Simulation summary

LDA run on Mg3As2 in C2/m finished: computed Eg = 0.84 eV; vs observed: Mg3As2 (cubic, Ia-3): band gap 2.6 eV
PBE run on AlB2 in P6/mmm finished: computed Eg = 0.00 eV
PBE+SOC run on BeTe in F-43m, uniaxial strain ∥ [111]: +0.5% finished: computed Eg = 1.64 eV; vs observed: unstrained BeTe (zinc blende, F-43m): band gap 2.8 eV (300 K, indirect, optical reflection)
r2SCAN run on 3R-LaCuO2 finished: computed Eg = 2.78 eV
PBE+D3 run on rock-salt RbCl in Fm-3m finished: computed Eg = 4.74 eV; vs observed: band gap 8.2 eV (rocksalt, 80 K, direct, Γ15(3/2)-Γ1 interband threshold, optical absorption)
PBEsol run on antifluorite Li2Se, at a pressure of 2 GPa finished: computed Eg = 2.77 eV
r2SCAN run on soda niter (NaNO3), at a pressure of 7.5 GPa finished: computed Eg = 3.67 eV
PBEsol run on Ti2HfC3 in I4/mmm, in the unit cell of Ti2VC3 finished: computed Eg = 0.00 eV
LDA run on K4ZnAs2 in R-3m, at 1.5 GPa finished: computed Eg = 0.92 eV
r²SCAN+D3(BJ) run on wurtzite ZnS in P63mc finished: computed Eg = 2.89 eV; vs observed: band gap 3.91 eV (2H, 2 K, gap at Gamma)
r2SCAN run on PbTiSe3 in P4mm (remark: doubtful: the gap is so narrow that the bands may be crossed or inverted) finished: computed Eg = 0.14 eV
r2SCAN run on B2 ScRu in Pm-3m, -0.5% biaxial strain in the (001) plane finished: computed Eg = 0.00 eV
B3LYP run on Cd2BeSeTe2 in I-4m2 finished: computed Eg = 2.19 eV
PBE run on tetragonal PbTiO3 in P4mm, at 5 GPa finished: computed Eg = 1.71 eV
GW (G0W0 from PBE) run on fluorite CdF2, (001) plane strained biaxially by +1.5% finished: computed Eg = 5.34 eV; vs observed: unstrained CdF2 (Fm-3m): band gap 8.0 eV (approximate value)
PBE run on Y2SeS in P4/mmm finished: computed Eg = 0.00 eV
PBEsol run on Nb2VB6 in R-3m finished: computed Eg = 0.00 eV
GW (G0W0 from PBE) run on GeS in R3m (remark: doubtful: the step to a band edge, which was taken from another method's bands, may not hold here) finished: computed Eg = 0.24 eV; vs observed: GeS (B16, Pnma): band gap 1.77 eV
WC run on BaTiF6 in R-3m, in the unit cell of BaGeF6 finished: computed Eg = 4.52 eV
PBEsol run on W2CSi in Pmm2 finished: computed Eg = 0.00 eV
GW (G0W0 from PBE) run on RbO3Br in R3m finished: computed Eg = 6.36 eV
GW (G0W0 from PBEsol) run on zinc blende ZnSe in F-43m, at a pressure of 1.5 GPa finished: computed Eg = 2.44 eV; vs observed: ZnSe (sphalerite, F-43m) at ambient pressure: band gap 2.58 eV (at Γ)
PBEsol run on NbTaMo2 in Fm-3m, in the unit cell of NbWMo2 finished: computed Eg = 0.00 eV
WC run on ZnO in F-43m finished: computed Eg = 0.78 eV; vs observed: band gap 3.27 eV (zinc blende)